Simulation summary

Task: estimate the MACE-MPA-0 (machine-learned potential) result for HgMg2ZnSeTe3 in Amm2.
Answer: polycrystalline transverse sound velocity 1.714 km s⁻¹ and Debye temperature from elastic wave velocities 179.8 K

Q: What does HSE06 give for SrLaCu2As2 in P-3m1 (remark: doubtful: it includes the strain energy of another functional's geometry)?
A: The heat of formation is -1.0 eV per atom.

Q: What does r²SCAN+D3(BJ)-ATM give for Mg2Pd3Sn in P-3m1?
A: The atomic volume is 16 Å^3/atom.

Task: estimate the LDA result for Zr2Co2FeNi in C2/m (on the lattice of Zr2Co2NiPd).
Answer: magnetization M 0.4 Bohr magnetons per atom

Task: estimate the PBEsol result for α-PbBiVO5 (at 7.5 GPa) (remark: without LO-TO splitting).
Answer: highest optical phonon frequency at Γ 861 cm^-1

Task: estimate the r2SCAN result for Ta3Ag in Pm-3n.
Answer: minimum optical phonon frequency ω_min at the Γ point (imaginary modes negative) 73.26 cm^-1

Q: What does GFN1-xTB (tight binding) give for Ge in P43212 (+3.38% shear strain between [110] and [001])?
A: The strain-induced change in total energy is 3.058 meV per atom and the stress in shear is 1.294 GPa.

Task: estimate the HSE06+BSE result for LiScO2 in I-42d.
Answer: binding energy of the first direct exciton 1.113 eV, first bright exciton energy E_X 5.409 eV and refractive index n at 589 nm with electron-hole interaction 1.925

Task: estimate the r2SCAN result for Cs2KInBr4 in P2/m (at 1.5 GPa).
Answer: distance from bromine to the furthest atom in its first coordination sphere 3.534 Å and relative volume change -8.031 %

Q: What does SOGGA give for W2Ru3Al3 in P-6m2 (on the lattice of W2Ru3Ir3)?
A: The mean density of states in a window of roughly ±0.2 eV centred on E_F is 0.642 states/eV per atom.

Q: What does MACE-MPA-0 (machine-learned potential) give for FePtNi2N in P4/mmm (remark: not the ground state)?
A: The c44 is 86.45 GPa, the highest phonon frequency at q = 0 for the cell used in the calculation is 464.7 cm^-1, the VRH Poisson's ratio is 0.321, the longitudinal sound velocity v_l (polycrystalline) is 5.035 km s⁻¹, the polycrystalline transverse sound velocity is 2.583 km s⁻¹ and the Debye temperature from elastic wave velocities is 387.0 K.

Task: estimate the LDA result for zinc-blende AlSb (-3% uniaxial strain along [111]).
Answer: calculated min. direct gap 1.380 eV
When unstrained AlSb (F-43m) is measured, the smallest direct gap is 2.27 eV (300 K).

Task: estimate the PBEsol result for TaIrNiZn in I-4m2 (remark: doubtful: two programs disagree under PBEsol).
Answer: ρ_0λ along c 69.17 10⁻¹⁶ Ω m²

Q: What does LC-ωPBE give for AlB2P2As in Imm2 (-0.5% biaxial strain in the (100) plane)?
A: The calculated min. direct gap is 6.146 eV.

Q: What does PBEsol give for CaZn2Al2Se6 in P1 (remark: without LO-TO splitting)?
A: The highest optical phonon frequency at Γ is 374 cm^-1.

Task: estimate the r²SCAN+D3(BJ) result for La3CAs in Pm-3m (remark: doubtful: it includes the strain energy of another functional's geometry).
Answer: heat of formation -0.7 eV per atom